crystal & symmetry & case & method & remark & result \\
\hline
CoSc5 & C2/m & (100)-oriented surface, thickness t = 15.2 Å & DFT (r2SCAN) & - & surface formation energy 1.2 J/m2 \\
Pd2AsTe & P21/c & - & DFT-PBEsol & - & V/N 19 Å^3/atom \\
FeMn4Ta5 & P4/mmm & - & hybrid DFT (HSE06) & - & total magnetic moment per atom 0.1 μB per atom \\
CuBaO2 & P3121 & O_{i}⁰ defect, 36-atom simulation cell & DFT-PBEsol & - & density of electronic states g(E) within roughly 0.4 eV on either side of the Fermi level 0.505 states/eV per atom \\
Fe2Ce5B6 & R-3m & - & BEEF-vdW & doubtful: this method may have relaxed the cell to another structure than the given one & density of electronic states g(E) within roughly 0.4 eV on either side of the Fermi level 1.176 states/eV per atom \\
ScAu2Al & Fm-3m & Cd substituting for Al, 1 in 8 & hybrid DFT (HSE06) & - & density of electronic states g(E) within roughly 0.4 eV on either side of the Fermi level 0.364 states/eV per atom \\
IrRh2Al8 & P1 & neutral N interstitial, 33-atom cell & mBEEF & - & density of electronic states g(E) within roughly 0.4 eV on either side of the Fermi level 0.290 states/eV per atom \\
Cs2CdGeTe4 & I-42m & (100) surface, 18.0 Å film & DFT-PBEsol & - & computed min. direct gap 0.818 eV \\
HfSc4N5 & Immm & - & hybrid DFT (HSE06) & - & computed band gap 0.0 eV \\
Sn2Ga19P15Sb6 & Cm & distant dopant pair & r²SCAN+rVV10 & doubtful & energy of the pair relative to the two isolated defects 0.075 eV \\
Zn3BeS2Se2 & Cmm2 & V_{Zn}⁰ defect (site 2 of 2), 32-atom simulation cell & DFT (r2SCAN) & doubtful: the moment doesn't fit the electron count, so bands are partly filled on this k-mesh & cell spin magnetic moment 0.889 Bohr magnetons; largest single-site spin moment (m_max) 0.152 Bohr magnetons \\
ZnCd5STe5 & P3m1 & In_{Cd} defect (site 4 of 5), on 1 of 15 sublattice sites & DFT (r2SCAN) & - & lattice parameter along the a axis 4.519 Å; lattice constant c 22.16 Å; average distance from the dopant site to its 4 nearest neighbors 2.821 Å; relative change in volume per atom 0.849 % \\